Within DFT (r2SCAN), Ir₆HfSc (P4/mmm, No. 123) is found to have a formation energy of -0.75 eV atom⁻¹.
Within r2SCAN+rVV10, NaHgUBr6 (P-31c) is found to have a formation energy of -1.29 eV atom⁻¹.
Within DFT (r2SCAN), Rb3Y(AsO4)2 (P-3m1) is found to have a formation energy of -2.21 eV atom⁻¹.
Within DFT (r2SCAN), AgPt₈Ba₃ (R3m, No. 160) is found to have a formation energy of -0.67 eV atom⁻¹.
Within r2SCAN+rVV10, NaInGe2Cl6 (C2/c) is found to have a formation energy of -1.18 eV atom⁻¹.
InAuCa (P6₃/mmc, No. 194) was studied in DFT (r2SCAN), where its formation energy equals -0.72 eV atom⁻¹.
Zn₅Mn (Cmmm, No. 65) was studied in DFT (r2SCAN), where its formation energy equals -0.06 eV atom⁻¹.
Na5TaS4Br2 (Amm2) was studied in r2SCAN+rVV10, where its formation energy equals -1.45 eV atom⁻¹.